DFT results

According to r2SCAN+rVV10, Ac$_2$ONBr (I-4m2, No. 119) has an energy of formation of -2.5 eV per atom.
According to r²SCAN, BaRb$_2$P$_4$O$_{12}$ (I-4, No. 82) has a hole mass (in the ab plane) of 32 m_e and a hole mass (along c) of 36 m_e.
At the r²SCAN level, CmFePO (P4/nmm, No. 129) shows a largest spin moment within a sphere of 6.29 μB.
According to r2SCAN+U, MoGaO$_3$ (C2/c, No. 15) has a gap slope with pressure of 16.7 meV/GPa, a theoretical gap slope with log volume of -2.44 eV, a theoretical least direct gap slope with log volume of -2.74 eV, a log moment slope with log volume of 0.27 and a hydrostatic bulk modulus of 146 GPa.